Simulation summary

crystal, space group, system, functional, result
cubic Na₃PSe₄, -, -, PET-OMat-S (machine-learned potential), volume per atom 25.1 Å³/atom
monoclinic WMo₂Ni₂, C2/m, under uniaxial strain of -2% in the [100] direction, GGA-PBE, cell parameter a 8.629 Å; lattice parameter b 2.643 Å; cell length c 6.696 Å; volumetric mass density 11.84 g/cc; mean nearest-neighbour distance 2.569 Å; smallest first-neighbour distance of molybdenum 2.554 Å